DD-PBE0 on HSE06 geometries predicts that a substitutional nickel dopant (Ni_C) in diamond (carbon) (charge +1, spin 1/2, about C2v symmetry, nucleus: C with 4 C at 1.52 to 1.55 Å, 3.91 Å from the atom with the most spin, mean of 2 alike) has a carbon-13 contact hyperfine coupling of 22.9 MHz, a ¹³C anisotropic hyperfine parameter b (A∥ = a + 2b) of 4.01 MHz and a spin density integrated over the atom's Voronoi cell of 0.029 electrons.

DD-PBE0 on HSE06 geometries gives a complex of a fluorine-for-carbon substitution and a vanadium-for-silicon substitution in 4H-silicon carbide (4H polytype, charge +3, spin 1/2, on the quasi-cubic site of C and the quasi-cubic site of Si, about C1 symmetry, nucleus: C with 3 Si at 1.86 to 1.87 Å and 1 V at 1.96 Å, 1.96 Å from the atom with the most spin) a carbon-13 contact hyperfine coupling of -12.5 MHz, a ¹³C anisotropic hyperfine parameter b (A∥ = a + 2b) of 3.66 MHz and a spin density integrated over the atom's Voronoi cell of 0.024 electrons.